Task: estimate the PBE0@PBE result for Cd₂MgTe₄Zn (space group No. 8) (ε_biax = +2% in the (001) plane, all other strains zero).
Answer: computed band gap 2.21 eV

Q: What does PBE0@PBE give for BaCaHfZrO6 (space group I-4) (-1% biaxial strain in the (100) plane)?
A: The computed band gap is 6.40 eV.

Q: What does PBE0@PBE give for SnSiO4 (space group Cmmm)?
A: The computed band gap is 4.76 eV.

Task: estimate the GLLB-SC result for CdSeO₄ (cadmium selenate) (space group No. 63).
Answer: computed band gap 3.86 eV

Q: What does HSE06@PBE give for HfGeSi2O8 (space group P1)?
A: The computed band gap is 5.98 eV.

Q: What does HSE06@PBE give for RbAuSe (space group Cmcm) (+0.8% biaxial strain in the (100) plane)?
A: The computed band gap is 2.54 eV.

Q: What does PBEsol give for ordered Si₀.₅Ge₀.₅ (space group No. 156) (lattice fixed to that of SiSn)?
A: The computed band gap is 0.00 eV.
Experiment gives Si0.5Ge0.5 (alloy, amorphous) an optical gap of 1.45 eV (film, hydrogenated a-Si,Ge:H, about 50 at.% Ge, glow discharge, Tauc plot).

Task: estimate the HSE06 result for Li₂Se (lithium selenide) (space group No. 225).
Answer: computed band gap 3.80 eV